Computed values

r2SCAN gives Zr5Ge2Bi2 (Cmce) a CIE L* of 72, a CIE 1976 a* coordinate of 0.00, a CIE b* of 4 and a colour coordinate C* (CIELAB) of 4.